Computed values

Formula, Functional, Result
monoclinic BiVO₄(010)/monoclinic HfZrO₄(001) [ferroelectric hafnia (100)] heterojunction, r2SCAN+rVV10 with HSE06 band edges, valence band offset Ev(BiVO₄) − Ev(HfZrO₄) 0.655 eV; conduction band offset Ec(BiVO₄) − Ec(HfZrO₄) -1.93 eV
cubic KCl(100)/sillenite Bi₁₂SiO₂₀(100) heterojunction, r2SCAN+rVV10 with HSE06 band edges, valence band offset Ev(KCl) − Ev(Bi₁₂SiO₂₀) -1.03 eV; conduction band offset Ec(KCl) − Ec(Bi₁₂SiO₂₀) 2.19 eV